DFT results

crystal  symmetry  method  theoretical density [g/cm^3]  nearest-neighbor distance averaged over all atoms [Å]  a [Å]  b-axis lattice constant [Å]  c-axis length [Å]  conventional-cell β [degrees]
In3Ga4SbAs6  Cm  r²SCAN  5.456  2.515  18.34  4.179  10.23  111.9